{"compound": "Ca2PI", "space_group": "R-3m", "method": "LDA", "formation energy per atom [eV/atom]": -1.6}
{"compound": "Rb5Li3O4", "space_group": "P-43m", "method": "MACE-MPA-0 (machine-learned potential)", "formation energy per atom [eV/atom]": -1.0}
{"compound": "Ba2VO4", "space_group": "I4/mmm", "method": "optB86b-vdW", "formation energy per atom [eV/atom]": -3.0}
{"compound": "Pb3SrNb2O9", "space_group": "P-3m1", "method": "SevenNet-0+D3(BJ) (machine-learned potential)", "formation energy per atom [eV/atom]": -2.1}
{"compound": "Si₃C", "space_group": "P6₃mc", "method": "LDA", "formation energy per atom [eV/atom]": 0.3}
{"compound": "W₃Ge₄Si₂", "space_group": "C222", "method": "LDA", "remark": "doubtful: it includes the strain energy of another functional's geometry", "formation energy per atom [eV/atom]": 0.0}
{"compound": "cesium orthoborate", "space_group": "P6₃/m", "method": "HSE06", "remark": "doubtful: it includes the strain energy of another functional's geometry", "formation energy per atom [eV/atom]": -1.9}
{"compound": "Ge₃Si₂C", "space_group": "P3m1", "method": "r2SCAN", "formation energy per atom [eV/atom]": 0.3}
{"compound": "NbAg₄", "space_group": "I4/m", "method": "MACE-MPA-0 (machine-learned potential)", "formation energy per atom [eV/atom]": 0.3}
{"compound": "Rb₂NaLiS₂", "space_group": "P4̄m2", "method": "SevenNet-l3i5 (machine-learned potential)", "formation energy per atom [eV/atom]": -1.1}
{"compound": "ZnHfO3", "space_group": "R3c", "method": "MACE-MPA-0 (machine-learned potential)", "remark": "doubtful", "formation energy per atom [eV/atom]": -2.8}
{"compound": "BaPdNiGa", "space_group": "R3m", "method": "BEEF-vdW", "formation energy per atom [eV/atom]": -0.5}
{"compound": "K₂Cd₂SnTe₄", "space_group": "C2/m", "method": "r2SCAN", "formation energy per atom [eV/atom]": -0.7}
{"compound": "RbClF₂", "space_group": "R3̄m", "method": "RPA@r2SCAN", "formation energy per atom [eV/atom]": -1.7}
{"compound": "LiFeF₆", "space_group": "P312", "method": "BLYP", "remark": "doubtful: it includes the strain energy of another functional's geometry", "formation energy per atom [eV/atom]": -2.2}
{"compound": "BaSr₂GaO", "space_group": "P4/mmm", "method": "SOGGA", "formation energy per atom [eV/atom]": -1.2}
{"compound": "MgScS2", "space_group": "R-3m", "method": "LDA", "formation energy per atom [eV/atom]": -1.8}
{"compound": "ordered Sn₀.₆Si₀.₃Ge₀.₁", "space_group": "R3m", "method": "PBEsol+D3", "remark": "doubtful: it includes the strain energy of another functional's geometry", "formation energy per atom [eV/atom]": 0.1}
{"compound": "vacancy-ordered double perovskite cesium hexabromotitanate", "measured": "formation enthalpy = -1553 kJ/mol", "method": "LDA", "remark": "doubtful: it includes the strain energy of another functional's geometry", "formation energy per atom [eV/atom]": -1.8}
{"compound": "Pt₃Zn₂Al", "space_group": "Cmmm", "method": "PET-OMat-S (machine-learned potential)", "formation energy per atom [eV/atom]": -0.7}
{"compound": "CsLiSnS₂", "space_group": "C2/m", "method": "r2SCAN", "formation energy per atom [eV/atom]": -1.1}
{"compound": "CuInAl₃GaO₈", "space_group": "R3m", "method": "PBEsol", "formation energy per atom [eV/atom]": -2.3}
{"compound": "Cu₂InGaTe₄", "space_group": "I4̄2m", "method": "r2SCAN+D3(BJ)-ATM+SOC", "formation energy per atom [eV/atom]": -0.3}
{"compound": "Ta₃ZrN₄", "space_group": "P6̄m2", "method": "SCAN", "remark": "doubtful: it includes the strain energy of another functional's geometry", "formation energy per atom [eV/atom]": -1.3}